Simulation summary

Ca2Ge3Ir4Sb (space group P-4m2, no. 115) / r²SCAN / DOS at EF: 0.47 per eV per atom